Calculated properties

Calculations on CuVF5 in C2/c, no. 15 with r2SCAN+U yield a calculated band gap of 0.8 eV.
With DFT (r2SCAN), we obtain for PdAuPb in Pnma, no. 62 a calculated band gap of 0.0 eV.
Calculations on AlGeSiAs3 in R3m, no. 160 (NM calculation) with DFT (r2SCAN) yield a calculated band gap of 0.0 eV.
With hybrid DFT (HSE06), we obtain for VFeSb in F-43m a calculated band gap of 0.0 eV.
Calculations on RbTl3S4 in P4/mcc, no. 124 with hybrid DFT (HSE06) yield a calculated band gap of 2.1 eV.
Calculations on Yb-123 (Ba2YbCu3O7) with DFT (r2SCAN) yield a calculated band gap of 0.0 eV.
Calculations on ordered PdSe0.5S1.5 in P1, no. 1 with hybrid DFT (HSE06) yield a calculated band gap of 1.4 eV.
Calculations on Rb2TlLuF6 in P21 with hybrid DFT (HSE06) yield a calculated band gap of 5.7 eV.
With DFT (PBE), we obtain for Ti9Sn2B4S5 in P3m1 (no spin) a calculated band gap of 0.0 eV.
Calculations on Cs2BeSiS4 in Fddd, no. 70 with DFT (PBE) yield a calculated band gap of 3.4 eV.
Calculations on SrCaSi2N4 in P21 with an optimally tuned hybrid with spin-orbit coupling yield a calculated band gap of 5.4 eV.
Calculations on Ru3Ga2Ge3 in P-4n2 with hybrid DFT (HSE06) yield a calculated band gap of 0.9 eV.
With DD-r2SCANH with spin-orbit coupling, we obtain for Rb2Pt3Se4 in Fmmm, no. 69 a calculated band gap of 2.0 eV.
Calculations on Rb2ZrO3 in Cmc2_1, no. 36 with DFT (r2SCAN) yield a calculated band gap of 4.3 eV.
With DFT (PBE), we obtain for LaAuTe in Pnma, no. 62 a calculated band gap of 0.1 eV.
With r2SCANh, we obtain for LiBaSb in P6_3/mmc, no. 194 a calculated band gap of 1.5 eV.
Calculations on Ca2Sn in Pnma, no. 62 with DFT (r2SCAN) yield a calculated band gap of 0.3 eV. Measurements on it find a band gap of 0.9 eV (298 K, from conductivity slope or optical absorption edge, not stated which).
With hybrid DFT (HSE06), we obtain for B2H6 in P2_1/c, no. 14 a calculated band gap of 6.8 eV.
Calculations on La2LuO4Cl in P4/mmm, no. 123 with r2SCANh yield a calculated band gap of 3.5 eV.